Simulation summary

Formula, Symmetry, Case, Method, Remark, "Near-Fermi-level density of states (DOS, window half-width ≈ 0.2 eV) [states/eV per atom]"
trigonal MoReS₃Se, P3m1, pressure: 6 GPa, r²SCAN, "doubtful: the average over energy may be far from the value at the Fermi level itself, and can even change the other way", 0.423